am-InGaZnO4, Zn atom (with a share of the trapped electrons; neighbours O at 1.99, 2.04, 2.04 and 2.19 Å; nearest metal In at 2.67 Å; 2.19 Å from the defect) at an O vacancy holding one H (charge -1; as H on metal; the missing O was bonded to 2 In, 1 Ga and 1 Zn; nearest metals In at 2.1 Å, Ga at 2.1 Å, Zn at 2.2 Å, In at 2.3 Å and Zn at 3.3 Å) by r2SCAN meta-GGA (remark: not checked against measurements; a learned potential made the glass; it may ionize in a larger cell; metals trap two of the electrons, and in HSE06 such forms are almost never as stable as charge +1; without the cell's charged background, about 0.2 eV higher per unit of positive charge; with the core hole its sign may differ) => initial-state ΔBE(Zn 1s) vs. the Zn mean in the defect-free film 0.22 eV, Zn 1s binding energy shift in the initial-state approximation, relative to the same atom without the defect 0.71 eV